the aqueous-phase reaction of OH⁻ with SiH2(SiH3)-SiH3 (Si cluster model) that breaks the Si-Si bond (2 further explicit waters, etchant at 1 mol/L, associative path) was studied in PBE0-D3(BJ)/SMD//B3LYP-D4 (remark: this method missed its lab check), where its Gibbs energy of the reactant complex relative to the separated reactants (25 °C) equals 32.4 kJ/mol, its Gibbs energy of the first transition state relative to the separated reactants (Si-O forms, 25 °C) equals 41.5 kJ/mol, its Gibbs energy of the first intermediate relative to the separated reactants (adduct, 25 °C) equals 26.4 kJ/mol, its Gibbs energy of the second transition state relative to the separated reactants (Si-Si breaks, 25 °C) equals 42.7 kJ/mol, its Gibbs energy of the second intermediate relative to the separated reactants (with the bond broken and a new group on the center, 25 °C) equals 29.5 kJ/mol and its Gibbs energy of the third transition state relative to the separated reactants (H transfer, 25 °C) equals 28.6 kJ/mol.

the aqueous cleavage of the Si-O bond of Si(OH)2-O in the ring Si(OH)2O(SiH2O)3 (a cluster model of SiO2) by F⁻ with NH4⁺ (3 further explicit waters, etchant at 1 mol/L, its parts already together, associative path) was studied in ωB97M-V/SMD//B3LYP-D4 (remark: this method missed its lab check), where its Gibbs energy of the reactant complex relative to the separated reactants (25 °C) equals 15.8 kJ/mol, its Gibbs energy of the first transition state relative to the separated reactants (Si-F forms, 25 °C) equals 36.5 kJ/mol, its Gibbs energy of the intermediate relative to the separated reactants (adduct, 25 °C) equals 18.8 kJ/mol, its Gibbs energy of the second transition state relative to the separated reactants (Si-O breaks, 25 °C) equals 59.5 kJ/mol and its Gibbs energy of the product complex relative to the separated reactants (25 °C) equals 27.3 kJ/mol.